Calculated properties

| crystal | system | functional | remark | log10 of the first-order rate constant for reaction of the adsorbed species, in s⁻¹, at 250 °C |
|---|---|---|---|---|
| amorphous SiO2 with 4.1×10¹⁴ OH/cm² | reaction O-[C3H9Si]* + SiH(NMe2)3 → O-SiH(NMe2)2* + [C3H9Si]NMe2 (SiH(NMe2)3 = tris(dimethylamino)silane) at a full inhibitor layer of (dimethylamino)trimethylsilane (bound by SiMe3(NMe2) + H* → SiC3H9* + C2H7N; 2.8 per nm²), less one molecule per cell,, 1.45 nm² supercell, gas pressure 10 Pa | transition-state theory on ωB97M-V//r2SCAN+rVV10 | not checked against measurements; one patch of a glass that a learned potential made; the slab has a lower form; with estimated vibrations | -10.4 |